Calculated properties

* tetragonal PtNi3Ca2As4 (P-4m2): r²SCAN average Bader charge of Ca 1.42 e, average Bader charge of Ni -0.08 e, average Bader charge of Pt -0.75 e, average Bader charge of As -0.46 e
* Ta4ZnGeC2 (P-6m2): r²SCAN bulk modulus 201 GPa